formula	system	functional	remark	log10 of the rate constant of crossing the barrier in s⁻¹ (from the adsorbed state, 25 °C)	log10 of the rate constant of crossing the barrier in s⁻¹ (from the adsorbed state, 250 °C)	log10 of the rate constant of crossing the barrier in s⁻¹ (from the adsorbed state, 600 °C)
amorphous SiO2 with 1.4 free OH per nm²	etch step (*O)SiF3 + HF(g) + HF(g) → *OH + HF(g) + SiF4(g) (HF breaking the last Si-O back bond, with a second HF as the proton's relay; once the site has reacted with 2 HF), at the Si that starts bonded to F at 1.56, F at 1.57, F at 1.58 and O at 1.59 Å, whose 1.59 Å bond breaks, 1.45 nm² cell	transition-state theory on HSE06-D3(BJ)//r2SCAN+rVV10	r2SCAN+rVV10 missed its lab check on barriers; a higher saddle may lie on the way; one patch of a glass that a learned potential made; one site of one small amorphous model; the products lie above the transition state; the surface is metastable, as it has a lower form	-6.2	1.4	5.4
NH$_{2}$/NH-terminated β-Si$_{3}$N$_{4}$(0001) (6.0 NH$_{2}$/nm², 6.0 NH/nm²)	etch step (*N)2(*NH)SiF + HF(g) → (*N)2SiF2···*NH2 (HF adding across the Si-N back bond (to *NH); biaxially strained by -2%), in-plane cell area of 1.44 nm²	transition-state theory on rev-vdW-DF2//r2SCAN+rVV10	r2SCAN+rVV10 missed its lab check on barriers; a lower path may exist	-13.1	-2.0	3.8